Computed values

β-Si₃N₄(0001) slab terminated by 6.0 NH₂ and 6.0 NH per square nanometer of surface, C atom (in C3H7Cl2Si; bonded to 2 H, C and Si) of the adsorbed product of the step N-H* + Si(nPr)Cl3 → N-Si(nPr)Cl2* + HCl, areal coverage of 0.67 per square nanometer
functional: PBEsol ΔSCF on r²SCAN+rVV10 geometries
remark: not checked against measurements; the product may have lower forms
core-level C 1s binding-energy shift (relative to C bonded to 2 H, C and Si in gaseous Si(nPr)Cl3): -1.95 eV

gaseous MoF2Cl3, name: trichlorodifluoromolybdenum
functional: binary-encounter-Bethe (BEB) theory on Hartree-Fock orbitals with an ωB97M-V threshold
remark: not checked against measurements; its ionization threshold is unsure; Hartree-Fock's electronic state may differ from DFT's
electron collisional ionisation rate coefficient in a Maxwellian plasma with kT_e = 2 eV: 2e-16 m³/s
electron collisional ionisation rate coefficient in a Maxwellian plasma with kT_e = 3 eV: 1.9e-15 m³/s
electron collisional ionisation rate coefficient in a Maxwellian plasma with kT_e = 5 eV: 1.4e-14 m³/s
electron collisional ionisation rate coefficient in a Maxwellian plasma with kT_e = 10 eV: 8.5e-14 m³/s

gaseous C2H5Cl, name: chloroethane
functional: PBE0-D3(BJ)//ωB97X-D3(BJ)
remark: not checked against measurements; not a one-electron transition, so may not be a spectrum's first strong band
vertical detachment energy (VDE) of the anion as a loosely bound fragment complex: 3.35 eV

monoclinic HfO₄Zr [#7], Zr vacancy (VZr), polar orthorhombic phase, Hf and Zr in alternate (001) planes, charge -2, atom: Zr with 6 O at 2.00 to 2.27 Å, 3.8 Å from the defect
functional: r²SCAN
ground-state Bader charge of Zr: 2.63 e
Δq_Bader(Zr) relative to the pristine bulk: -0.04 e

Al(C2H5)2(acac) adsorbed on Al/Ni-terminated NiAl(110), acac: acetylacetonate
functional: rev-vdW-DF2
remark: this method missed its lab check on binding energies
G_ads (harmonic), 10 Pa, 200 °C: 0.55 eV
G_ads (harmonic), 10 Pa, 300 °C: 0.89 eV
G_ads (harmonic), 10 Pa, 400 °C: 1.23 eV

amorphous In-Ga-Zn oxide (In:Ga:Zn = 1:2:1), O atom (bonded to 2 Ga and 2 Zn at 1.89 to 2.32 Å), defect-free, quenched sample 4
functional: LAK on r²SCAN geometries
remark: such values missed their lab check; a learned potential made the glass
¹⁷O C_Q: 2.80 MHz

tetragonal Sn₃Sr₅ [#140], after r2SCAN structural relaxation
functional: HSE06 + Boltzmann transport with a constant relaxation time
remark: the same calculation in r2SCAN missed its lab check on Hall coefficients for a constant mean free path; the structure isn't fully relaxed; its Fermi surface is small, so slight doping could change this greatly; a component's sign depends on the scattering that is assumed
ordinary Hall coefficient R_0 at 295 K in a weak field parallel to a (negative for electron-like carriers): -1310 ×10⁻¹⁰ m³/C
low-field ordinary R_H (295 K, H ∥ c): -1390 ×10⁻¹⁰ m³/C
ordinary ⟨R_H⟩ (295 K, B → 0, orientation average): -1330 ×10⁻¹⁰ m³/C

Ruddlesden-Popper phase Sr₄Ti₃O₁₀, (001) film at +3% biaxial strain, space group Aea2, the ideal Ruddlesden-Popper cell's axes a ≤ b
functional: PBEsol on r²SCAN+rVV10 geometries
remark: not checked against measurements; the Ruddlesden-Popper cell can't hold tilts that may lower it
a-axis Born effective charge averaged over the O atoms: -2.78 e
average O Born charge Z* parallel to b: -2.78 e
average Born effective charge of O along the c axis: -2.89 e

aqueous Si-O scission with OH⁻ as the etching species (Si(OH)₃-OSi(OH)₃ cluster for SiO₂), 2 additional explicit water molecules, 1 M etchant, associative mechanism
functional: ωB97M-V/SMD//B3LYP-D4
remark: this method missed its lab check
free energy of the pre-reaction complex with respect to the isolated reactants at 25 °C: -38.0 kJ/mol
Gibbs free energy of the first transition state (Si-O bond formation and H transfer) relative to the separated reactants at 25 °C: 6.1 kJ/mol
G_rel of the intermediate (adduct, 25 °C, separated reactants as reference): -13.5 kJ/mol
Gibbs energy of the Si–O cleavage transition state (TS2) at 25 °C measured from the reactants at infinite separation: 1.2 kJ/mol
ΔG of the product complex vs. separated reactants (25 °C): -29.5 kJ/mol

4-atom copper cluster supported on clean CoSi₂(111) with Si-Co-Si trilayer termination, most stable configuration found, no reaction with the surface
functional: RPBE
remark: the same calculation in r2SCAN+rVV10 missed its lab check; the flat form isn't level
energy gain per atom on clustering of isolated adatoms (positive if clustering is favourable): -0.47 eV
E_detach (one atom to an isolated adatom): -0.55 eV
energy per metal atom referenced to the bulk phase of the metal: -0.14 eV
cohesive energy per atom of the adsorbed cluster, including its bonding to the surface, vs. free atoms (positive = bound): 3.17 eV

non-crystalline In–Ga–Zn oxide with [In]:[Ga]:[Zn] = 2:1:2, In atom (neighbours O at 2.09, 2.17, 2.18, 2.19, 2.23 and 2.25 Å; nearest metal Zn at 3.02 Å; 5.12 Å from the defect) at an O vacancy (charge +1; the missing O was bonded to 2 Ga and 1 Zn; nearest metals Ga at 1.6 Å, Zn at 2.2 Å, Ga at 2.7 Å, Zn at 2.9 Å and Ga at 3.4 Å)
functional: r²SCAN
remark: a learned potential made the glass; this form is never the stable one in HSE06
s-like net spin within the atom's PAW radius: 0.001 electrons
p spin population ρ_p inside the atom's PAW sphere: 0.001 electrons
d-orbital spin population in the atom's PAW sphere: 0.000 electrons

amorphous In-Ga-Zn oxide (In:Ga:Zn = 10:1:1), In atom (neighbours O at 2.09, 2.15, 2.18, 2.25 and 2.57 Å; nearest metal In at 3.20 Å; 2.31 Å from the defect) at an O vacancy (charge +1; the missing O was bonded to 4 In; nearest metals In at 2.2 Å, In at 2.3 Å, In at 2.4 Å and In at 2.7 Å)
functional: HSE06 on r²SCAN geometries
remark: a learned potential made the glass; it may ionize in a larger cell; this form is never the stable one in HSE06
s-like net spin within the atom's PAW radius: 0.022 electrons
p spin population ρ_p inside the atom's PAW sphere: 0.009 electrons
d-orbital spin population in the atom's PAW sphere: 0.002 electrons